gaseous tetramethoxotitanium (Ti(OMe)4), C atom (bonded to 3 H and O; one of 4 alike), in the isolated-molecule limit; PBEsol ΔSCF on r2SCAN+rVV10 geometries; C 1s binding energy (referenced to the vacuum level, calibrated to one measured line): 291.89 eV; carbon 1s core-electron binding energy shift (ΔCEBE) from C bonded to 4 H in gaseous CH<sub>4</sub>: 1.05 eV